First-principles data

Cr3FeAl4 (P4/mmm) by PBEsol+DMFT (remark: not the ground state) -> maximum dynamically screened moment of a d shell in the paramagnetic state 2.781 Bohr magnetons, maximum short-time (τ = 0) d-shell moment 3.177 Bohr magnetons
SnGeSi4N8 (Pm, #6) by HSE06@PBE -> calculated band gap 4.28 eV
Al6N3PAs2 (P3m1, #156) by PET-OMAD-S (machine-learned potential) (remark: without LO-TO splitting) -> top zone-centre optical mode 731 cm⁻¹
BiInS (C2/m, #12) by HSE06+D3(BJ) -> calculated minimum direct energy gap 1.007 eV